PBEsol+U+V gives CoFe2Se4 (space group Pban, orthorhombic) (element: Fe) a mean U_LR of 5.62 eV, an average intersite interaction V with the ligands from linear-response theory of 0.46 eV and a d character of the VBM (PBEsol+U+V) of 8 %. PBEsol+U+V predicts that MnTcO3 (space group R3c) (element: Tc) has a mean U_LR of 4.87 eV, an average intersite interaction V with the ligands from linear-response theory of 1.19 eV and a d character of the VBM (PBEsol+U+V) of 34 %. PBEsol+U+V gives NiAuF6 (space group R-3, rhombohedral) (element: Ni) a mean U_LR of 9.45 eV, an average intersite interaction V with the ligands from linear-response theory of 1.43 eV and a d character of the VBM (PBEsol+U+V) of 29 %. PBEsol+U+V predicts that SrCoO2 (space group Cmcm, orthorhombic) (element: Co) has a mean U_LR of 7.42 eV, an average intersite interaction V with the ligands from linear-response theory of 1.29 eV and a d character of the VBM (PBEsol+U+V) of 22 %. PBEsol+U+V gives CoF3 (space group C2/c, monoclinic) (element: Co) a mean U_LR of 6.68 eV, an average intersite interaction V with the ligands from linear-response theory of 1.34 eV and a d character of the VBM (PBEsol+U+V) of 11 %. PBEsol+U+V predicts that RbCu3O4 (space group P4/mmm, tetragonal) (element: Cu) has a mean U_LR of 10.28 eV, an average intersite interaction V with the ligands from linear-response theory of 1.20 eV and a d character of the VBM (PBEsol+U+V) of 10 %. PBEsol+U+V predicts that Fe2TiO6 (space group P312, trigonal) (element: Fe) has a mean U_LR of 7.43 eV, an average intersite interaction V with the ligands from linear-response theory of 1.46 eV and a d character of the VBM (PBEsol+U+V) of 5 %. PBEsol+U+V predicts that Rb3CrO(CO3)2 (space group Cmmm) (element: Cr) has a mean U_LR of 6.58 eV, an average intersite interaction V with the ligands from linear-response theory of 1.13 eV and a d character of the VBM (PBEsol+U+V) of 13 %.